According to r2SCAN+D3(BJ)-ATM, BaYAgS2Se (space group Cmcm, #63) has a m_h* (harmonic average over directions) of 0.592 m₀.
According to RPA@PBEsol, Mn3Si (space group Pm-3n) (remark: doubtful: it includes the strain energy of another functional's geometry) has a formation enthalpy of -0.21 eV per atom. In experiments on Mn3Si (Fm-3m), the formation enthalpy is -25.6 kcal/mol, or -0.278 eV/atom (298 K).
At the HSE06 hybrid DFT level, rhombohedral Sb (+1.12% shear strain between [1-100] and [0001]) shows a theoretical band-gap energy of 0.00 eV. Measurements on unstrained Sb (amorphous) find a band gap of 0.1 eV.
At the r2SCAN meta-GGA level, SiCN2 (space group Pmn2_1, #31) shows a static k value of 7.8.